Computed values

[r2SCAN] monoclinic Cu2 Si1 Te3(110) slab (Cc): surface energy σ = 0.38 J m-2
[HSE06] orthorhombic Ir2 S3 (Pbcn): calculated electronic band gap = 1.79 eV